Calculated properties

Compound & Space group & Case & Method & Remark & Result & experimental value \\
\hline
removal of PF3 from gaseous RhH(PF3)3 to leave RhH(PF3)2 & - & - & r2SCAN-D4//ωB97X-D3(BJ) & not checked against measurements & bond dissociation energy at 0 K 1.85 eV & - \\
isolated slab with 6 metal-atom layers built from bulk antipolar Pbca HfO2 in the (001) orientation & - & 2 O replaced with 2 NH per face per 52 Å² surface unit cell, indices based on a 10.0 × 5.2 × 5.0 Å unit cell & r2SCAN+rVV10 & not checked against measurements & change from the bulk in the spacing between cation layers 1 and 2 (counted from the surface, mean of both faces) -11.6 %; change from the bulk in the spacing between cation layers 2 and 3 (counted from the surface, mean of both faces) 1.9 %; change from the bulk in the spacing between cation layers 3 and 4 (counted from the surface, mean of both faces) -0.3 % & - \\
amorphous In-Zn-O with In:Zn = 1:3 & - & Zn atom (bonded to 4 O; 2.31 Å from the defect) at an O vacancy (charge +2; the missing O was bonded to 1 In and 3 Zn; nearest metals Zn at 2.0 Å, Zn at 2.3 Å, In at 2.6 Å, Zn at 2.7 Å and Zn at 3.3 Å) & DFT (r2SCAN) & such values missed their lab check; a learned potential made the glass & quadrupole coupling C_Q of ⁶⁷Zn 41.1 MHz; field-gradient asymmetry η 0.56 & - \\
α-Al2O3 & R-3c & F on O's site next to a vacancy of Al, charge 0, spin 1, about C1 symmetry, nucleus: O with 4 Al at 1.86 to 2.07 Å, 2.28 Å from the atom with the most spin & r2SCAN on HSE06 geometries & - & quadrupole coupling eQVzz/h of ¹⁷O 3.32 MHz; net spin on the atom (in its Voronoi cell) 0.147 electrons & - \\
wurtzite-type Al0.83Sc0.17N with gadolinium substituted on 16.7% of the cation sites & - & fully relaxed, single Al32Sc8Gd8N48 SQS & hybrid DFT (HSE06) & - & static permittivity perpendicular to c (at fixed strain) 10.05; static permittivity along c (at fixed strain) 12.85 & - \\
pre-reaction complex of the gas-phase addition VOCl3 + BH3 → VH(BH2O)Cl3 & - & total electron spin 0 & ωB97X-D3(BJ) & - & B-H distance (bond that the reaction breaks) 1.29 Å; B-H Mayer bond order (bond that the reaction breaks) 0.59; V-H distance (bond that the reaction forms) 1.79 Å; V-H Mayer bond order (bond that the reaction forms) 0.36; B-O distance (bond that the reaction forms) 3.08 Å; B-O Mayer bond order (bond that the reaction forms) 0.00 & - \\
polar orthorhombic (Pca21) HfO2 with Lu on 6.25% of the cation sites and Ta on 6.25% of the cation sites & - & stress-free, one quasi-random Hf28Lu2Ta2O64 cell, uniform polarization reversal through the tetragonal structure & r2SCAN+rVV10 & - & mean travel of the anions relative to the cations 0.572 Å; effective charge of an anion over its travel -1.95 e & - \\
wurtzite AlN with Y on 16.7% of the cation sites & - & (0001) film at +2% biaxial strain, one quasi-random Al40Y8N48 cell & DFT (r2SCAN) & not checked against measurements & static permittivity perpendicular to c (at fixed strain) 9.54; static permittivity along c (at fixed strain) 11.97 & - \\
diamond cubic Si & Fd-3m & Pd on Si's site, net spin 0 μB at charge +2 and 1 μB at charge +1 & HISS & this method missed its lab check & transition level above valence band (+2/+1) 0.10 eV; transition level below conduction band (+2/+1) 1.32 eV & Si (Fd-3m): defect level above the valence band = 0.08 eV (for Pd, double donor, substitutional), defect level above the valence band = 0.14 eV (single crystal, for Pd, double donor, substitutional) \\
IGZO & No. 10 & aluminum-vacancy pair (Al_Ga–V_Ga), Ga and Zn ordered in rows, charge -2, spin 1/2, about Cs symmetry, nucleus: In with 6 O at 2.15 to 2.23 Å, 4.4 Å from the atom with the most spin, mean of 2 alike & hybrid DFT (HSE06) & the isotropic part lacks core polarization & isotropic ¹¹⁵In hyperfine coupling a -11.2 MHz; axial ¹¹⁵In hyperfine coupling b (A∥ = a + 2b) 0.52 MHz & - \\
bare AlN(10-10) slab & - & etch step *NH + HCl(g) → Cl (on 1 Al) + *NH-H (HCl splitting its H-Cl bond; once the site has reacted with 1 HCl), lateral cell size: 0.93 nm² & r2SCAN+rVV10 & - & highest occupied level of the slab (before the step, relative to vacuum) -6.24 eV; lowest unoccupied level of the slab (before the step, relative to vacuum) -3.24 eV; change in the cell's outward dipole (at the transition state, from the surface before the step) 0.09 e Å & - \\
thermal ALD of MoSi2 on Si-terminated tetragonal MoSi2(112) from MoH2Cp2, then SiH3CH3 & - & doses: 10 Pa for 2 s then 100 Pa for 10 s, with 5 s purges & a mean-field microkinetic model on rev-vdW-DF2 (worse than guessing on published processes) & this model missed its lab check; growth from the precursor alone may be false; the model has no sink for the precursor's carbon, so any that stays limits growth; saturation is unsure, as dense layers rebuild the surface; no growth of MoSi2, with solid C favoured; that may be false, as this functional puts deposition too far uphill & net Mo growth per cycle (100 °C) 0.00 atoms/nm²; net Si growth per cycle (100 °C) 0.00 atoms/nm²; net Mo growth per cycle (200 °C) 0.00 atoms/nm²; net Si growth per cycle (200 °C) 0.00 atoms/nm²; net Mo growth per cycle (300 °C) 0.00 atoms/nm²; net Si growth per cycle (300 °C) 0.00 atoms/nm² & - \\